Within r2SCAN, ScNiPtZn in F-43m, cubic is found to have a real relative permittivity (n² − k²) at 633 nm of -4.9 and an imaginary dielectric function ε_2(633 nm) of 13.
Within r2SCAN+rVV10, BiSb in P2/m is found to have a bare Drude plasma energy of 1.97 eV, an unscreened plasma energy (minimum over polarisation directions) of 1.83 eV, a lowest bulk plasmon energy of 14.48 eV, a LSPR quality factor −ε′/ε″ (λ = 633 nm) of 0.17, a solar-weighted absorptance of an optically thick sample of 30 % and a T_vis of a 10 nm film of 9 %.
Nb2RhCu in P4/mmm, tetragonal was studied in r2SCAN, where its real relative permittivity (n² − k²) at 633 nm equals -18 and its imaginary dielectric function ε_2(633 nm) equals 25.
Ba4Pt2Br in R-3m, rhombohedral was studied in r2SCAN+rVV10, where its plasma frequency ω_p equals 2.37 eV, its root mean square (RMS) electron velocity on the Fermi surface equals 4.30 ×10⁵ m/s, its ρλ equals 38.7 ×10⁻¹⁶ Ω m², its ω_p,min equals 1.10 eV, its largest intraband plasma frequency equals 2.79 eV and its ρ × λ (best axis) equals 28.5 ×10⁻¹⁶ Ω m².
Within r2SCAN, Ba5Al5Si in P-6m2 is found to have a zz component of the Si electric-field-gradient tensor in its principal axis system of 0.27 ×10²¹ V/m² and an EFG asymmetry parameter η at the Si site of 0.00.
Within r2SCAN+rVV10, C8H9NO3 in P21, monoclinic is found to have a zz component of the N electric-field-gradient tensor in its principal axis system of -7.06 ×10²¹ V/m², an EFG asymmetry parameter η at the N site of 0.23, a N quadrupolar coupling constant C_Q (absolute value) of 3.49 MHz and a highest ν_NQR(N) of 2.82 MHz.
scheelite-type ScVO4 was studied in r2SCAN, where its heat of formation equals -3.11 eV atom⁻¹.
Within r2SCAN, CaPdAl9 in P63/mmc, hexagonal is found to have an interband contribution to ε_2 at 0.5 eV of 71, an interband contribution to ε_2 at 0.75 eV of 74, an interband contribution to ε_2 at 1 eV of 62, an interband contribution to ε_2 at 1.25 eV of 60, an interband contribution to ε_2 at 1.5 eV of 45 and an interband contribution to ε_2 at 2 eV of 33.
Within r2SCAN, MnNi3Pt4 in Pmma is found to have a magnetization M of 0.98 μB per atom.
Within r2SCAN, Y2Mn5B4 in Fmmm, orthorhombic is found to have a site-projected magnetic moment of Y of -0.14 μB and a site-projected magnetic moment of B of -0.18 μB.
CsMgPuF6 in Imma, orthorhombic was studied in r2SCAN, where its valence-band separation E_v1 − E_v2 within the VBM spin channel equals 0.00 eV.
Within r2SCAN+rVV10, Cs2AuBr4 in P4/mmm, tetragonal is found to have an ab-plane hole mass of 2.5 m_0.